Simulation summary

We ran AM05 on TiOF (R-3m, #166) (-1% biaxial strain in the (0001) plane) and found that its computed band-gap energy is 0.00 eV.